Simulation summary

Calculations on O hopping along Si⁰-Si²⁺-O at a Si(001)/SiO2 interface, model B (entry 44: Si-Si 2.35 Å, Si-O-Si 149°) with PET-MAD (a learned potential) yield a site energy difference (final site minus initial site) of 5.70 eV and an activation energy for migration of 6.06 eV.
Calculations on a Σ5(310) grain boundary in Mo with O at interstitial site 1, C at interstitial site 2 and S substituted at the tight site with r²SCAN (CP2K, on a learned potential's structure) yield an area-specific resistance (ASR) of 1.703 fΩ m².
Calculations on a Σ17(410) grain boundary in Mo, second form with LDA (CP2K, on a learned potential's structure) yield an area-specific resistance (ASR) of 0.8177 fΩ m².
Calculations on the Mo Σ17(410) grain boundary (structure II) co-doped with C (interstitial sites 1 and 2) and O (small-volume substitutional site) with r²SCAN yield a grain boundary segregation energy per defect of -2.26 eV, a grain boundary energy of -0.32 J m⁻², a grain boundary excess volume of 0.545 Å and an area-specific resistance (ASR) of 1.183 fΩ m².
With r²SCAN (VASP, on a learned potential's structure, coarse mesh), we obtain for a Σ17(334) grain boundary in W with Cl in hole 1 and Cl in hole 3 and its tight atom taken out a grain boundary segregation energy per defect of -2.97 eV and a grain boundary energy of -0.236 J m⁻².
With a tunnelling model on r²SCAN (VASP, relaxed), we obtain for the gallium interstitial at site 2 (2 Ti and 5 Si neighbours) in an amorphous Ti0.50Si0.50 contact layer on silicon (sample 25) a log₁₀(ρc in Ω·cm²) of -8.71.
With HSE06 (VASP, free layers: 2, layers: 4), we obtain for O-covered Ir(111) under a strain of +5% an adsorption energy of oxygen at a coverage of 1/4 ML of -2.28 eV, an adsorption energy E_ads of the O added between 1/4 and 1/2 ML of -1.27 eV, an energy of adsorption of additional oxygen from 1/2 up to 1 monolayer coverage of -1.38 eV and an adsorbate-induced work function change at 1/4 ML of 0.25 eV.
Calculations on atomic oxygen on the Ni(111) surface with HSE06 (our DFT code) yield an adsorption energy of oxygen at a coverage of 1/4 ML of -2.23 eV, an adsorption energy E_ads of the O added between 1/4 and 1/2 ML of -0.698 eV, an energy of adsorption of additional oxygen from 1/2 up to 1 monolayer coverage of 0.938 eV and an adsorbate-induced work function change at 1/4 ML of 1.42 eV.
Calculations on a Σ13(510) grain boundary in copper with one carbon atom occupying interstice 1 and another replacing the host atom at the compressed site with PET-MAD (a learned potential) yield a grain boundary segregation energy per defect of -0.257 eV, a grain boundary energy of 0.677 J m⁻² and a grain boundary excess volume of 0.558 Å.
With PET-MAD (a learned potential), we obtain for O adsorbed on monolayer Re on Os(0001) an adsorption energy of oxygen at a coverage of 1/4 ML of -4.38 eV, an adsorption energy E_ads of the O added between 1/4 and 1/2 ML of -4.44 eV, an energy of adsorption of additional oxygen from 1/2 up to 1 monolayer coverage of -3.80 eV and a ν⊥(O) at 1/4 ML of 525 cm⁻¹.
Calculations on the Rb atom moving along O-Si⁴⁺-O around site no. 1 (Si-O-Si bridges of 117° and 117°) at the interface between Si(111) and SiO2 in structural model A under a strain of -2.4% with PET-MAD (a learned potential) yield a formation energy with the atom's chemical potential taken in crystalline Si of -8.15 eV and a site energy difference (final site minus initial site) of 5.21 eV.
With r²SCAN (PySCF), we obtain for the insertion of SnCl2 into H3Si-SiH3 an energy of the insertion transition state relative to the free reactants of 145.12 kJ mol⁻¹, a reaction energy E_rxn of -20.92 kJ mol⁻¹ and a singlet-to-triplet excitation energy of the inserting species of 255.11 kJ mol⁻¹.
Calculations on the Si/amorphous Hf0.50Si0.50 interface (sample 2) with Al in place of Si at site 1 of layer 1 (neighboring atoms: 4 Hf and 3 Si) with PET-MAD (a learned potential, unrelaxed) yield an energy of segregation from the bulk of -0.686 eV.
With r²SCAN (our DFT code, on a learned potential's structure, mesh ang: 32), we obtain for a Σ17(530) grain boundary in Cu with substitutional S at the loose site a grain boundary segregation energy per defect of -0.635 eV and a grain boundary energy of 0.678 J m⁻².
With a tunnelling model on r²SCAN (VASP, relaxed, spin orbit: False), we obtain for silicon contacted by amorphous Ti0.50Si0.50 (sample 11) with In in place of Si at site 1 of plane 3 (4 neighboring Si atoms) a log₁₀(ρc in Ω·cm²) of -9.02.
Calculations on an amorphous Ti0.62(Si,Ge)0.38 contact on Si0.5Ge0.5 (sample 3) with Sn in place of the plane-1 Si atom at site 1 (adjacent to 3 Ti, 2 Ge and 1 Si) with HSE06 (VASP, unrelaxed) yield an energy of segregation from the bulk of -0.418 eV and an n-SBH change of -0.0136 eV.
With PET-MAD (a learned potential), we obtain for B migration along the Si⁰–Si²⁺–O path at the Si(001)/SiO2 interface (model B, entry 55, Si–Si bond length 2.36 Å, Si–O–Si bond angle 153°) a site energy difference (final site minus initial site) of -0.708 eV and an activation energy for migration of 1.29 eV.
Calculations on F diffusion via the O–Si⁴⁺–O path in amorphous SiO2 (q = -1, model E, site 31, ∠Si–O–Si = 120°, 120°) with PET-MAD (a learned potential) yield a site energy difference (final site minus initial site) of -0.196 eV and an activation energy for migration of 1.59 eV.
Calculations on wide sample 3 of the a-Ti0.50(Si,Ge)0.50/Si0.5Ge0.5 contact stack with S in place of Ge in the film (site 3, coordination shell of 4 Ti and 3 Si) with HSE06 with spin–orbit coupling yield an energy of segregation from the bulk of -2.30 eV and an n-SBH change of -0.0468 eV.
With OrbMol (a learned potential, on PBE0 structures), we obtain for the reaction in which CF2 inserts into the bond between H3Si and OH a binding energy Eb of the complex of 6.04 kJ mol⁻¹, an energy of the insertion transition state relative to the free reactants of 52.27 kJ mol⁻¹ and a reaction energy E_rxn of -126.03 kJ mol⁻¹.
With HSE06 with spin–orbit coupling, we obtain for sample 3 of the interface between amorphous Ti0.50(Si,Ge)0.50 and the underlying Si0.5Ge0.5 with Ga-for-Ge substitution in the film (site 13, adjacent to 8 Ti and 1 Si) an energy of segregation from the bulk of -0.306 eV and an n-SBH change of -0.0129 eV.
With a tunnelling model on r²SCAN (VASP, relaxed), we obtain for wide sample 3 of the a-Ti0.50(Si,Ge)0.50/Si0.5Ge0.5 contact stack with one Si atom of the amorphous film (site 11, adjacent to 7 Ti and 3 Si) replaced by Al a log₁₀(ρc in Ω·cm²) of -9.05.
With kinetic Monte Carlo on r²SCAN (our DFT code), we obtain for oxygen on a monolayer of Pt on Ir(111), after 1000 L of O2 at 350 K an oxygen coverage θO of 0.00 ML.
Calculations on a Σ13(510) GB in Cu with C_i (site 1) + O_Cu (roomy site) + vacancy (tight site) with PET-MAD (a learned potential) yield a grain boundary segregation energy per defect of -0.72 eV and a grain boundary excess volume of 1.03 Å.
With PET-MAD (a learned potential), we obtain for the vacancy-containing Ru (10-14) GB (model 2, open lattice site vacant) a grain boundary segregation energy per defect of 0.0402 eV, a grain boundary energy of 2.91 J m⁻² and a grain boundary excess volume of 0.838 Å.
Calculations on Se migration along Si³⁺–O–Si⁴⁺ in model C of the Si(110)/SiO2 interface (across site 12, Si–O–Si bond angle 136°) with PET-MAD (a learned potential) yield a site energy difference (final site minus initial site) of -0.222 eV and an activation energy for migration of 0 eV.
Calculations on a Σ7(123) grain boundary in W with O in hole 1 with LDA (SIESTA, on a learned potential's structure, single-ζ) yield an area-specific resistance (ASR) of 1.362 fΩ m².
Calculations on Ca hopping along O-Si⁴⁺-O in amorphous SiO2, model A (around 1: Si-O-Si 119° and 138°) with r²SCAN (CP2K, on a learned potential's structure) yield a site energy difference (final site minus initial site) of -0.00249 eV and an activation energy for migration of 0.0671 eV.
Calculations on silicon contacted by amorphous Pt0.50Si0.50 (sample 3) with Sn in place of Si at site 1 of plane 4 (4 neighboring Si atoms) with PET-MAD (a learned potential, unrelaxed) yield an energy of segregation from the bulk of 0.0229 eV.
With r²SCAN, we obtain for an amorphous Ti0.50Si0.50 contact on Si (wide sample 3) with Se in place of the Si atom at site 6 in the film (adjacent to 7 Ti and 2 Si) a change in volume relative to the undoped structure of 7.21 Å³, a residual energy after dopant removal of 0.00076 eV and a magnitude of the residual volume change after removing the dopant of 0.16 Å³.
With OrbMol (a learned potential, on PBE0 structures), we obtain for the reaction in which Si(NH2)(CH3) inserts into the bond between H3Si and SH a binding energy Eb of the complex of 11.44 kJ mol⁻¹, an energy of the insertion transition state relative to the free reactants of 22.66 kJ mol⁻¹ and a reaction energy E_rxn of -159.68 kJ mol⁻¹.
With PET-MAD (a learned potential), we obtain for Ge hopping along Si⁴⁺-O-Si⁴⁺ in amorphous SiO2, model A (across 5: Si-O-Si 125°) a site energy difference (final site minus initial site) of 0.305 eV and an activation energy for migration of 1.31 eV.